| Formula | Symmetry | Case | Theory | Remark | Result |
|---|---|---|---|---|---|
| non-crystalline SiC hydrogenated to 42 at.% H (cell formula Si₄₀C₄₄H₆₀) | - | reaction Si-CH3 + H2O → Si-OH + CH4 of one molecule with one Si-CH3 bond, at one 1.88 Å bond picked for a low transition state, with the attacked Si bonded to 2 C and 2 Si, and the leaving C to 3 H and 1 Si at angles of 108°, 109° and 114° to the bond | PBE0-D3(BJ) on r²SCAN+rVV10 geometries | barely checked against measurements; the glass is a bond-switching model; probably about 0.2 eV too low, to judge by coupled cluster on molecules | transition-state energy (relative to the free gas and the empty glass) 1.71 eV; activation barrier (from the molecule's lowest state beside the bond) 1.89 eV |
| the gas-phase reaction BH3 + NH3 → BH2(NH2) + H2 | - | - | CCSD(T)//PBE0-D3(BJ) | not checked against measurements; the barrier from the reactants' complex may be much higher | activation enthalpy at 298 K (one step, from separated reactants) 38.2 kJ/mol |
| α-quartz SiO2 | P3221 | vacancy of O next to a vacancy of Si, charge 0, atom: O with 2 Si at 1.59 Å, 2.5 Å from the defect | HSE06 ΔSCF on r²SCAN geometries | such values missed their lab check; the pair came apart as it relaxed | core-level O 1s binding-energy shift (relative to the perfect crystal) -0.23 eV |
| film of 4 WS₂ monolayers stacked AbA, BcB, CaC, AcA from bottom to top | - | sites lettered from the bottom, anions in capitals | optB86b-vdW | not checked against measurements | lattice constant (fixed at the lone layer's) 3.168 Å; interlayer binding energy (per interface) 25.16 meV/Å²; electrostatic potential step (vacuum above minus below) -115.6 mV; out-of-plane 2D polarization (positive upward) -1.024 pC/m |
| NH₃-covered Rh(111) | - | 1.01 nm² cell | rev-vdW-DF2 | - | work function (7.0 per nm²) 2.41 eV; mean Bader charge per adsorbate (7.0 per nm²) 0.01 e |
| parallel bilayer of MgCl2 on H-MoTe2 in AbA BcA stacking | - | sites lettered from the bottom, anions in capitals, strained to a common lattice | HSE06-D3(BJ) on r²SCAN+rVV10 geometries | not checked against measurements | electrostatic potential step (vacuum above minus below) 142.8 mV |
| amorphous InGaZnO4 (cooled at 270 K/ps) | - | O atom (bonded to 2 In and 1 Ga; 2.74 Å from the defect) at an O vacancy (charge 0; the missing O was bonded to 2 In and 1 Ga; nearest metals Ga at 1.6 Å, In at 1.7 Å, In at 2.5 Å, In at 3.5 Å and In at 3.5 Å) | HSE06 on r²SCAN geometries | such values missed their lab check; a learned potential made the glass | quadrupole coupling C_Q of ¹⁷O 3.73 MHz |
| gaseous TiCl4(NCMe) | - | name: (acetonitrile)tetrachlorotitanium | ωB97X-D3(BJ) | - | largest Cl-Ti-N angle 180 degrees |
| short-circuited ZrN(111)/Al₀.₇₅Sc₀.₂₅N(0001)/ZrN(111) capacitor with a wurtzite film and Zr-terminated electrodes | - | 8 cation planes thick, ordered alloy with zigzag chains of the rarer cation, rock-salt ZrN strained to fit the film, abrupt single-domain model | PBEsol on r²SCAN+rVV10 geometries | not checked against measurements; a band edge is near the Fermi level in r2SCAN+rVV10, so carriers may spill into the film | out-of-plane electric field in the film (negative if it opposes the polarization) 5.9 MV/cm |
| clean RuAl(110) surface | - | N atom (bonded to N and O) of intact adsorbed N2O, coverage 1.00 per nm² | r²SCAN ΔSCF on r²SCAN+rVV10 geometries | its lab check passed, but had no case like this; at best metastable, as a reacted form is lower | core-level N 1s binding energy (from the Fermi level, calibrated to one measured line) 399.20 eV |
| aqueous cleavage of the In-O bond of In(OH)2(H2O)-OZn(OH)(H2O)2 (a cluster model of an oxide of In, Ga, Zn or Sn, such as IGZO or ITO) by H2O2 (keeping its O-O bond) | - | 3 further explicit waters, etchant at 1 mol/L, a path on which the metal first binds the new group | B3LYP-D4/C-PCM | this method missed its lab check; the metal has fewer neighbors than in many solids, so may react far more easily than its film; the metal may hold too few waters; ωB97M-V's barriers on metals are below measured ones; forms with a further bridge, which can be much lower, were left out | Gibbs energy rise at 25 °C (between the two points that set ωB97M-V's barrier) 36.2 kJ/mol |
| N + O system (two neutral atoms in free space) | - | lowest electronic state found, head-on collision, by centre-of-mass energy | scalar-relativistic r²SCAN | not checked against measurements | distance of closest approach (at 1000 eV) 0.2326 Å; distance of closest approach (at 3000 eV) 0.1281 Å |
| added carbon atom in amorphous TiSi | - | in one cell, at the most stable site, with nearby atoms Si 1.88, Ti 2.10, Ti 2.12, Ti 2.12, Ti 2.15, Ti 2.17 Å away | r2SCAN | a learned potential made the glass | vibrational frequency of C in the fixed host (lowest of three modes) 541 cm⁻¹; vibrational frequency of C in the fixed host (middle of three modes) 570 cm⁻¹; vibrational frequency of C in the fixed host (highest of three modes) 682 cm⁻¹ |
| Gd,Ti-codoped polar orthorhombic (Pca2_1) ZrO₂ with Gd on 6.25% and Ti on 3.12% of the cation sites and compensating vacancies on 1.56% of the O sites | - | stress-free, one quasi-random Zr29Gd2TiO63 cell | HSE06 | not checked against measurements; 4f levels left out | calculated band gap (counting any defect levels) 4.55 eV |
| SiIOH on Si-terminated tetragonal MoSi₂(112) | - | - | rev-vdW-DF2 | this method missed its lab check | formation energy (against H2O(g), SiH4(g), HI(g) and H2(g)) -2.31 eV |
| (31-44) twin boundary in WC-type WC | - | - | LAK + Landauer transport | the same calculation in r2SCAN missed its lab check on pure metals' clean boundaries | specific resistance 6.72 fΩ m²; mean electron reflection probability 58.5 %; Landauer conductance per area 0.08705 ×10¹⁵ S/m² |
| HfO₂(1̄11) (monoclinic, hydroxylated, 2.3 terminal OH nm⁻² + 2.3 bridging OH nm⁻²) | - | C atom (in C12H27HfO3; bonded to O and 3 C; one of 3 alike) of the adsorbed product of the step O-H* + Hf(OtBu)4 → O-Hf(OtBu)3* + tBuOH, coverage 0.76 per nm² | PBEsol ΔSCF on r²SCAN+rVV10 geometries | not checked against measurements; the product may have lower forms | core-level C 1s binding-energy shift (relative to C bonded to O and 3 C in gaseous Hf(OtBu)4) -0.01 eV |
| bilayer of H-WSTe (Te-W-S from the bottom) on WSe2 in AbA AbA stacking | - | sites lettered from the bottom, anions in capitals, strained to a common lattice | HSE06-D3(BJ) on r²SCAN+rVV10 geometries | not checked against measurements | electrostatic potential step (vacuum above minus below) -1470.0 mV |
| the gas-phase dissociative electron attachment e⁻ + TiCpBr2 → TiCpBr + Br⁻ | - | - | ωB97M-V//ωB97X-D3(BJ) | not checked against measurements | thermochemical threshold energy at 0 K 0.34 eV |
| YSi | Cmcm | stoichiometric crystal | RPBE + transition-state theory with r²SCAN vibrations | the same calculation in r2SCAN missed its lab check on diffusion in compounds; a lower path may exist | Arrhenius activation energy at 300 °C of the net-transport (not tracer) diffusivity of whole formula units (along b) 4.39 eV; log10 of the net-transport (not tracer) diffusivity of whole formula units in cm²/s at 100 °C (along b) -58.5; log10 of the net-transport (not tracer) diffusivity of whole formula units in cm²/s at 300 °C (along b) -37.8; log10 of the net-transport (not tracer) diffusivity of whole formula units in cm²/s at 400 °C (along b) -32.0 |
| Ru | P6₃/mmc | Mo solute atom at the (0001) surface, unreconstructed, with the A step (close-packed, with a square microfacet), on the vicinal (01-19) surface with terraces 10.5 Å wide on average, between A and B steps in turn, one Mo per 8.1 Å of step, with Mo in place of a top-layer Ru atom in the terrace's middle | r²SCAN+rVV10 on rescaled PBEsol geometries | - | magnetic moment of Mo 0.0 μB |
| amorphous Si3N4 with 4.3 NH2 and 4.3 NH per nm² | - | tetrakis(dimethylamido)hafnium adsorbed on a full inhibitor layer of hexafluoroacetylacetone (enol) (bound by Hhfac + NH2* → C5HO2F6* + NH3; 1.7 per nm²), 1.16 nm² cell, gas at 10 Pa | transition-state theory on optB88-vdW//r²SCAN+rVV10 | not checked against measurements; one patch of a glass that a learned potential made; the slab has a lower form; with estimated vibrations | log10 of the equilibrium fractional coverage by the intact molecule, ignoring reactions (250 °C) -6.6 |
| gas-phase reaction GeCl3I → GeCl2I + Cl | - | - | a collision-limit estimate on r²SCAN-D4//PBE0-D3(BJ) | not checked against measurements | log10 of an upper bound on the high-pressure rate constant in s⁻¹ (200 °C) -20.5; log10 of an upper bound on the high-pressure rate constant in s⁻¹ (300 °C) -13.9; log10 of an upper bound on the high-pressure rate constant in s⁻¹ (400 °C) -9.2 |
| the gas-phase dissociative electron attachment e⁻ + SnCl3(NH2) → SnCl2(NH2) + Cl⁻ | - | - | PBE0-D3(BJ)//ωB97X-D3(BJ) | not checked against measurements | thermochemical threshold energy at 0 K -0.01 eV |
| indium-doped wurtzite AlN (8.33% of cation sites) | - | (0001) film at -3% biaxial strain, one quasi-random Al44In4N48 cell, uniform polarization reversal through the layered hexagonal structure | LDA | the same calculation in r2SCAN+rVV10 missed its lab check; real films switch at far lower fields | intrinsic coercive field from the path's steepest slope (forward) 56.2 MV/cm; intrinsic coercive field from the path's steepest slope (backward) 55.8 MV/cm |
| gaseous PtMe2(cod) | - | name: (1,5-cyclooctadiene)dimethylplatinum | ωB97M-V without VV10//ωB97X-D3(BJ) | not checked against measurements | mean static electronic polarizability 22.8 Å³ |
| fluorine interstitial (F_i) in amorphous In-Zn oxide with In:Zn = 1:2 | - | at a site where it rests at charge -1 as a fluoride ion, with F bonded to Zn at 1.97 Å, Zn at 2.05 Å, Zn at 2.40 Å, Fermi level at the conduction band minimum, against ½F2 | DD-PBE0 | a learned potential made the glass; not checked against measurements; one site in one model | formation energy (charge -1) -3.14 eV |
| cation-codoped polar orthorhombic HfO₂ containing Al (12.5% of cation sites) and Ta (12.5% of cation sites) | - | stress-free, one quasi-random Hf24Al4Ta4O64 cell, uniform polarization reversal through the tetragonal structure | LDA | not checked against measurements; the tetragonal structure is no minimum here, so the path may pass by others | switching barrier 42.0 meV per formula unit; energy of the reversed state relative to the start, with the dopants left in place -8.7 meV per formula unit; spontaneous polarization (half the charge switched along c) 48.4 μC/cm² |
| reaction of H₂O₂ with Si(OH)₃–OSiH₃ (model compound for SiO₂) in water that cleaves the Si–O linkage but not the reagent's O–O bond | - | 3 further explicit waters, etchant at 1 mol/L, associative path | ωB97M-V/SMD//B3LYP-D4 | this method missed its lab check; in ωB97M-V/SMD it lies below a neighboring minimum, so is no barrier from that side | Gibbs energy of the first transition state relative to the separated reactants (Si-O forms and H transfer, 25 °C) 69.7 kJ/mol |
| Cu | Fm3̄m | substitutional S, 108-site supercell | r2SCAN | - | Bader charge of S -0.75 e; shortest S-Cu distance 2.53 Å; coordination number of S 12; relaxation volume 4.1 Å³; isotropic value of the elastic dipole tensor 4.2 eV |
| neutral Si–N hydrolysis of Si(OH)₂F-NHSiH₃ (Si3N4 cluster model) in water | - | 3 further explicit waters, in pure water, associative path | ωB97M-V/SMD//B3LYP-D4 | this method missed its lab check; ωB97M-V's Si-N barriers are far below those from measured etch rates | gas-phase electronic part of the Gibbs energy barrier at 25 °C -3.5 kJ/mol; continuum solvation part of the Gibbs energy barrier at 25 °C 2.1 kJ/mol; zero-point part of the Gibbs energy barrier at 25 °C 8.8 kJ/mol; thermal enthalpy part of the Gibbs energy barrier at 25 °C -6.8 kJ/mol; entropic (-TΔS) part of the Gibbs energy barrier at 25 °C 58.8 kJ/mol |
| Si(100)-(2×1), with one NH2 and one H on each dimer, and every NH2 on the same side of the row | - | cell's unreacted Si-H bonds (1, held in place) around the step N-H* + HfCl4 → N-HfCl3* + HCl, 1.2 nm² cell | PBEsol Born charges | not checked against measurements; rough, from few k-points | summed infrared intensity of their stretches (before the step, field normal to the surface) 16 km/mol |